DFT results

m-HfO$_{2}$, Sn$_{\mathrm{Hf}}$, charge +1, spin 1/2, about C1 symmetry, nucleus: Hf with 7 O at 2.03 to 2.21 Å, 2.17 Å from the atom with the most spin / r2SCAN on HSE06 geometries (remark: the isotropic part lacks core polarization) / isotropic ¹⁷⁷Hf hyperfine coupling a -14.5 MHz / axial ¹⁷⁷Hf hyperfine coupling b (A∥ = a + 2b) -0.52 MHz
gas-phase dissociation SiMeBr2⁻ → SiMeBr⁻ + Br / ωB97M-V//ωB97X-D3(BJ) (remark: not checked against measurements) / dissociation energy at 0 K 4.09 eV
gas-phase dissociative ionization e⁻ + ZnCl2(OMe2) → ZnCl(OMe2) + Cl⁺ + 2 e⁻ / r2SCAN-D4//ωB97X-D3(BJ) (remark: not checked against measurements) / thermochemical threshold energy at 0 K 17.62 eV
low-density non-crystalline InGaZnO$_{4}$ (mass density 4.75 g/cm³), In atom (bonded to 5 O; 3.70 Å from the defect) at an O vacancy holding one H (charge +1; as H on metal; the missing O was bonded to 3 In; nearest metals In at 2.2 Å, In at 2.2 Å, In at 3.0 Å, Zn at 3.2 Å and In at 3.7 Å) / LAK on r2SCAN geometries (remark: such values missed their lab check, which had only other elements; a learned potential made the glass) / quadrupole coupling C_Q of ¹¹⁵In 258 MHz
gas-phase dissociation GaMe(NCO)⁻ → Ga(NCO) + CH3⁻ / ωB97M-V//ωB97X-D3(BJ) (remark: not checked against measurements) / dissociation energy at 0 K 2.80 eV
H at an interstitial site in amorphous In-Ga-Zn oxide (In:Ga:Zn = 5:1:3 at. ratio), 168-atom model no. 5 / HSE06 + transition-state theory with r2SCAN prefactors (remark: a learned potential made the glass; the activation energy is too high, to judge by measurements) / activation energy of the defect's diffusivity (charge +1, 100 to 400 °C) 1.68 eV / log10 of the diffusivity's Arrhenius prefactor in cm²/s (charge +1, 100 to 400 °C) 0.2
CH$_{3}$CHOH adsorbed on the W (110) facet / rev-vdW-DF2 / O-H bond length within the adsorbate 0.98 Å
Os (P6$_{3}$/mmc, #194), free-standing [2-1-10] nanowire (d = 2.12 nm), 69 atoms/cell / PBEsol on rescaled r2SCAN geometries (remark: not checked against measurements) / excess energy over the bulk crystal (0 K) 0.641 eV/atom / excess energy per nominal surface area (0 K) 3.91 J/m²
Ta(110) with 25% of its top-layer atoms replaced by Ti / PBEsol (remark: the added element's arrangement is assumed) / d-band centre of top-layer Ta relative to the Fermi level 1.14 eV / d-band centre of top-layer Ti relative to the Fermi level 1.35 eV
Al-doped monoclinic Hf$_{0.5}$Zr$_{0.5}$O$_{2}$ (P21/c) with Al on 6.25% of cation sites and charge-compensating vacancies on 1.56% of O sites, epitaxial constraint: polar phase (001), biaxial strain -1%, orientation of lowest energy for this phase, 1 SQS, Hf$_{15}$Zr$_{15}$Al$_{2}$O$_{63}$ / r2SCAN+rVV10 / mean Bader charge of Al 2.59 e / mean Bader charge of Hf 2.71 e / mean Bader charge of Zr 2.68 e / mean Bader charge of O -1.37 e
reaction 1/2 [IrCl3]2(g) + 3/4 Si2H6(g) → Ir(s) + 3/2 SiCl2(g) + 9/4 H2(g) / RPBE//rev-vdW-DF2 (remark: this method missed its lab check, putting depositions too far uphill) / electronic reaction energy -2.04 eV / reaction free energy with each gas at 1 bar (200 °C) -3.72 eV / reaction free energy with each gas at 1 bar (300 °C) -4.03 eV / reaction free energy with each gas at 1 bar (400 °C) -4.34 eV
a-WO$_{3}$ surface (4.1 OH nm⁻²) representing the native oxide of tungsten, reaction O-H* + Hf(OtBu)4 → O-Hf(OtBu)3* + tBuOH (Hf(OtBu)4 = tetrakis(tert-butoxo)hafnium), lateral cell area: 1.46 nm² / rev-vdW-DF2//r2SCAN+rVV10 (remark: not checked against measurements; one patch of a glass that a learned potential made) / reaction energy (from the separated reactants to the adsorbed products) -1.75 eV / reaction energy (from the separated reactants to the separated products) -0.56 eV / desorption energy of the gaseous product 1.19 eV